DFT results

a bilayer of α-In2Se3-type In2S3 (fourfold side up) on α-In2Se3-type In2S3 (fourfold side down) in AbBcA AcBbA stacking, under a vertical pressure of 8 GPa, sites lettered from the bottom, anions in capitals / r2SCAN+rVV10 (remark: not checked against measurements; a layer's own planes slip at some shifts, so it may keep its form only by symmetry) / energy (enthalpy) relative to AbBcA BaCcB stacking: 576.37 meV per unit cell / vertical distance between the nearest atomic planes of adjacent layers: 3.101 Å